Computed values

ωB97M-V/SMD//B3LYP-D4 predicts that the aqueous oxidation of the Ge-Ge bond of GeH3-GeH3 (a cluster model of germanium) by peracetic acid (3 further explicit waters, etchant at 1 mol/L, one-step oxidation) (remark: this method missed its lab check; B3LYP-D4 and ωB97M-V disagree, so the saddle may be misplaced; probably too high, as this functional overestimates saddles with a long O-O bond; ωB97M-V's barriers for Ge and SiGe are far above those from measured etch rates) has a continuum solvation part of the Gibbs energy barrier at 25 °C of -12.1 kJ/mol, a zero-point part of the Gibbs energy barrier at 25 °C of -1.5 kJ/mol and a thermal enthalpy part of the Gibbs energy barrier at 25 °C of 3.7 kJ/mol.

ωB97M-V/SMD//B3LYP-D4 predicts that the aqueous cleavage of the Ga-As bond of Ga(OH)2(H2O)-AsH2 (a cluster model of GaAs) by OH⁻ (no further explicit waters, etchant at 1 mol/L, hydrolysis) (remark: this method missed its lab check; the metal has fewer neighbors than in many solids, so may react far more easily than its film; the metal may hold too few waters; with so few waters the barrier may be far off; ωB97M-V's barriers on metals are below measured ones) has a continuum solvation part of the Gibbs energy barrier at 25 °C of -1.4 kJ/mol, a zero-point part of the Gibbs energy barrier at 25 °C of 0.2 kJ/mol, a thermal enthalpy part of the Gibbs energy barrier at 25 °C of -3.2 kJ/mol and an entropic (-TΔS) part of the Gibbs energy barrier at 25 °C of 7.9 kJ/mol.